Computed values

DFT-HSE06 predicts that triclinic Zr2ON2 in P1 has a theoretical least direct gap of 2.86 eV and a theoretical band gap with spin-orbit coupling of 2.74 eV.
DFT-HSE06 predicts that orthorhombic YVRh2Bi2 in Pmn2_1 has a theoretical least direct gap of 1.08 eV, a theoretical band gap with spin-orbit coupling of 0.81 eV and a theoretical least direct gap with spin-orbit coupling of 1.05 eV.
DFT-HSE06 gives RbSH·H2O in Cmc21 a theoretical least direct gap of 4.87 eV and a theoretical band gap with spin-orbit coupling of 4.87 eV.
DFT-HSE06 gives C13H19NO3 in P-1 a theoretical least direct gap of 4.20 eV and a theoretical band gap with spin-orbit coupling of 4.14 eV.
DFT-HSE06 gives triclinic Na2InVBr6 in P1 a theoretical least direct gap of 1.36 eV.
DFT-HSE06 predicts that orthorhombic CaInP in Pnma has a theoretical least direct gap of 0.52 eV and a theoretical band gap with spin-orbit coupling of 0.41 eV.
DFT-HSE06 predicts that C3H7CoNO7 in P212121 has a theoretical least direct gap of 4.80 eV.
DFT-HSE06 gives tetragonal Fr2TlFeO4 in I-4 a theoretical least direct gap of 2.70 eV and a theoretical band gap with spin-orbit coupling of 2.58 eV.